{"compound": "Nb₂TaTe₈V", "space_group": "R3m", "method": "r²SCAN+rVV10", "remark": "the magnetic order is undecided", "max. atomic moment [μ_B]": 1.33, "magnetization [T]": 0.13, "magnitude of the spin polarization at the Fermi level [%]": 12, "FM stabilisation energy against the most favourable competing order [meV per magnetic atom]": 0.0}
{"compound": "PdCoO₂(0001) on a KZnF₃(100) substrate, lattice match 3", "method": "r²SCAN+rVV10", "remark": "this method failed a lab check: work of separation", "ideal work of separation (W_sep) [J m⁻²]": 1.50}
{"compound": "Fm-3m Pb(111) on R-3 Te4O9(0001)", "method": "r²SCAN+rVV10", "minimum distance across the interface d_min [Å]": 2.91, "interfacial dipole energy [eV]": -0.455}
{"compound": "CuAl₂(101) on a Pt₃Ge₂(001) substrate", "method": "r²SCAN+rVV10", "ideal work of separation (W_sep) [J m⁻²]": 2.63, "minimum distance across the interface d_min [Å]": 2.33, "work function of CuAl₂ minus that of Pt₃Ge₂ [eV]": -0.231}
{"compound": "I4/mmm Li2CN2(101) on P63/mmc MoTe2(0001)", "method": "r²SCAN+rVV10 with HSE06 band edges", "valence band lineup (Li₂CN₂ measured from MoTe₂) [eV]": -0.212, "conduction band lineup (Li₂CN₂ measured from MoTe₂) [eV]": 3.50}
{"compound": "junction between NaNbO₃ and BaTiO₃, (001) orientation, at the in-plane lattice constant of BaTiO₃", "method": "a dielectric-dependent hybrid+SOC", "valence band lineup (NaNbO₃ measured from BaTiO₃) [eV]": -0.134, "calculated energy gap of NaNbO₃ [eV]": 3.14, "calculated energy gap of BaTiO₃ [eV]": 3.19}
{"compound": "P63/mmc Ti(0001) on Fm-3m ZrO2(110)", "method": "r²SCAN+rVV10 with HSE06 band edges", "remark": "this method failed a lab check: a barrier's change between two metals on one substrate", "Schottky barrier height for electrons [eV]": 0.455, "Schottky barrier height for holes [eV]": 4.54}
{"compound": "junction between MgSe and ZnSe, (001) orientation, at the in-plane lattice constant of Zn₀.₅Mg₀.₅Se", "method": "HSE06+SOC", "conduction band lineup (ZnSe measured from MgSe) [eV]": -0.457, "valence band lineup (MgSe measured from ZnSe) [eV]": -0.939, "calculated energy gap of MgSe [eV]": 3.54, "calculated energy gap of ZnSe [eV]": 2.15}
{"compound": "Ni(111) on a ZnGeO₃(0001) substrate", "method": "r²SCAN+rVV10", "remark": "this method failed a lab check: work of separation", "ideal work of separation (W_sep) [J m⁻²]": 1.20}
{"compound": "Ca₂SnO₄(010) on a ScAl₃N₄(010) [wurtzite (11-20)] substrate, lattice match 2", "method": "r²SCAN+rVV10", "ideal work of separation (W_sep) [J m⁻²]": 2.10, "minimum distance across the interface d_min [Å]": 1.78, "interfacial dipole energy [eV]": 0.148}
{"compound": "wurtzite-derived magnesium germanium nitride", "method": "r²SCAN+rVV10", "total magnetic moment per atom [μB/atom]": 0.00}
{"compound": "Pbcm TlF(100) on R-3m GeSb2Te4(0001)", "method": "r²SCAN+rVV10", "ideal work of separation (W_sep) [J m⁻²]": 0.292, "minimum distance across the interface d_min [Å]": 3.78, "interfacial dipole energy [eV]": 0.0185}
{"compound": "Mg(101̄0) on a VP(101̄0) substrate", "method": "r²SCAN+rVV10", "ideal work of separation (W_sep) [J m⁻²]": 1.67, "minimum distance across the interface d_min [Å]": 2.49, "work function of Mg minus that of VP [eV]": -1.21}
{"compound": "perovskite CaSnO₃(010)/GaAs(100) heterostructure, lattice match 2", "method": "r²SCAN+rVV10 with HSE06 band edges", "valence band lineup (CaSnO₃ measured from GaAs) [eV]": -2.72, "conduction band lineup (CaSnO₃ measured from GaAs) [eV]": 0.182}
{"compound": "film of TiSi₂ on BP(110)", "method": "r²SCAN", "interface energy E_int [J m⁻²]": 1.55}
{"compound": "WS₂(0001) on a BeO(0001)A substrate", "method": "r²SCAN+rVV10", "ideal work of separation (W_sep) [J m⁻²]": 0.394, "minimum distance across the interface d_min [Å]": 2.99, "interfacial dipole energy [eV]": -0.0556}